Simulation summary

## subsurface H interstitial at the Mo(321) stepped surface, adsorbate density 10.8 H nm⁻² (6/cell), lowest-energy subsurface position of the weakest-bound atom for depths down to 2.15 Å, remaining adsorbates on the surface
rev-vdW-DF2 results
greatest distance moved by a host atom under the combined influence of the cell's H atoms: 0.28 Å
energy needed to deform the host lattice to accommodate all H atoms in the cell: 0.61 eV